LDA run on CaAgPb2 intermetallic (P4/nmm) finished: arithmetic mean of the Voigt and Reuss shear moduli = 17.99 GPa, VRH Young's modulus = 48.52 GPa, elastic constant C11 = 80.89 GPa, elastic constant C12 = 39.29 GPa, elastic constant C13 = 41.55 GPa, elastic constant C33 = 74.08 GPa
SevenNet-0 (machine-learned potential) run on TiGa2 intermetallic (Cmmm) finished: arithmetic mean of the Voigt and Reuss shear moduli = 21.73 GPa, VRH Young's modulus = 60.43 GPa, Hill-averaged Poisson ratio = 0.391, longitudinal sound velocity vl (polycrystalline) = 4.304 km s⁻¹, vt (polycrystal) = 1.823 km s⁻¹, Debye temperature ΘD from the average sound velocity = 244.2 K
MACE-MPA-0 (machine-learned potential) run on YTaN2O (P21/c) finished: arithmetic mean of the Voigt and Reuss shear moduli = 77.19 GPa, VRH Young's modulus = 202.5 GPa, Hill-averaged Poisson ratio = 0.312, longitudinal sound velocity vl (polycrystalline) = 5.894 km s⁻¹, vt (polycrystal) = 3.084 km s⁻¹, Debye temperature ΘD from the average sound velocity = 438.6 K
SevenNet-l3i5 (machine-learned potential) run on Hf3PO (Cmcm), on the lattice of Hf3PN finished: arithmetic mean of the Voigt and Reuss shear moduli = 64.48 GPa, VRH Young's modulus = 172.0 GPa, Hill-averaged Poisson ratio = 0.334, longitudinal sound velocity vl (polycrystalline) = 4.542 km s⁻¹, vt (polycrystal) = 2.268 km s⁻¹, Debye temperature ΘD from the average sound velocity = 304.3 K
MACE-MPA-0 (machine-learned potential) run on CoNi2 (Cmcm) finished: arithmetic mean of the Voigt and Reuss shear moduli = 112.0 GPa, VRH Young's modulus = 287.4 GPa, Hill-averaged Poisson ratio = 0.283, longitudinal sound velocity vl (polycrystalline) = 6.451 km s⁻¹, vt (polycrystal) = 3.546 km s⁻¹, Debye temperature ΘD from the average sound velocity = 529.8 K
MACE-MPA-0 (machine-learned potential) run on La2AsBi (P4/mmm), at the lattice parameters of Y2AsBi finished: arithmetic mean of the Voigt and Reuss shear moduli = 43.16 GPa, VRH Young's modulus = 113.1 GPa, elastic constant C11 = 157.8 GPa, elastic constant C12 = 114.3 GPa, elastic constant C13 = 25.42 GPa, elastic constant C33 = 246.5 GPa
PET-OMat-S (machine-learned potential) run on Pb2TiBiSe6 (R-3) finished: arithmetic mean of the Voigt and Reuss shear moduli = 12.99 GPa, VRH Young's modulus = 34.80 GPa, elastic constant C11 = 51.90 GPa, elastic constant C12 = 24.65 GPa, elastic constant C13 = 32.21 GPa, elastic constant C33 = 43.89 GPa
PET-OMat-S (machine-learned potential) run on Cd3Hg2Se3TeS (Cm) finished: arithmetic mean of the Voigt and Reuss shear moduli = 14.23 GPa, VRH Young's modulus = 38.36 GPa, Hill-averaged Poisson ratio = 0.348, longitudinal sound velocity vl (polycrystalline) = 3.152 km s⁻¹, vt (polycrystal) = 1.521 km s⁻¹, Debye temperature ΘD from the average sound velocity = 162.7 K